## bare Mo(110), surface Mo atom (bonded to 10 Mo, and to Cl and Mo of the adsorbate; 0.1 Å above the adsorbate-free surface's top heavy atom; one of 2 alike) beside the adsorbed product of the step MoCl3* → MoCl2* + Cl* (earlier: MoCl5 dissociates at its bond to Cl, then the fragment gives Cl to the face), coverage 0.89 per nm²
r2SCAN ΔSCF on r2SCAN+rVV10 geometries results
remark: its lab check passed, but had no case like this; the product may have lower forms
core-level Mo 3d5/2 binding energy (from the Fermi level, calibrated to one measured line): 227.91 eV
core-level Mo 3d5/2 binding-energy shift (relative to the substrate's own line): 0.02 eV
initial-state part of the Mo 3d5/2 shift (relative to the substrate's own line): 0.13 eV
final-state (screening) part of the Mo 3d5/2 shift (relative to the substrate's own line): -0.11 eV